Simulation summary

TaNb6C3N4 (space group Cm), Cl substituting for N (site 4 of 4), 1 in 12 | DFT (r2SCAN) (remark: doubtful) | substitution energy E_sub: 2.16 eV
Sr2YSbO6 (space group R-3), (11-20) surface, 5.9 Å film | HISS | EA: 2.12 eV
triclinic Mo2NiAl9 (space group P1), neutral Al vacancy defect (VAl) (site 5 of 5), 36-atom simulation cell | DFT (r2SCAN) | average outward displacement of the defect's nearest neighbors: -0.036 angstrom | largest atomic shift in the host crystal: 0.135 angstrom
triclinic In4GaP2Sb3 (space group P1), Al replacing In (AlIn) (site 1 of 4), substituted fraction x = 1/16 | vdW-DF-C09 (remark: doubtful: it includes the strain energy of another functional's geometry) | substitution energy E_sub: -0.49 eV
monoclinic Li8Pb3 (space group C2/m), Cd replacing Pb (CdPb) (14-fold site), substituted fraction x = 1/9 | DFT (PBEsol) | substitution energy E_sub: 0.48 eV
tetragonal CuHg2BSe4 (space group I-4), Zn replacing Cu (ZnCu), substituted fraction x = 1/5 | DFT (PBEsol) | substitution energy E_sub: -0.24 eV
orthorhombic V2Pt3Pd (space group Cmmm) | hybrid DFT (HSE06) | calculated band-gap energy: 0.00 eV
V2Se (space group P4/nmm), Te substituting for Se, 1 in 8 | TM | electronic DOS in a window of about ±0.4 eV centered on the Fermi energy: 0.792 states/eV per atom
spinel Mg2VO4, Ge replacing Mg (Ge_Mg), substituted fraction x = 1/8 | DFT (PBEsol) | electronic DOS in a window of about ±0.4 eV centered on the Fermi energy: 0.341 states/eV per atom | spin polarization near EF: 98.86 % | total spin moment per cell: 6 Bohr magnetons | maximum local spin moment: 1.265 Bohr magnetons
orthorhombic Si8C7Ge (space group Amm2), N replacing C (NC) (site 1 of 4), substituted fraction x = 1/14 | hybrid DFT (HSE06) | calculated maximum gap around the Fermi energy: 0.296 eV | calculated energy gap between occupied and unoccupied states: 0.000 eV
monoclinic Ba2LaTaO6 (space group C2/m) | DFT (r2SCAN) | bulk modulus: 132 GPa
monoclinic TiSn2S2Se4 (space group C2/m), sheet, 2 monolayers | HISS | calculated band-gap energy: 0.97 eV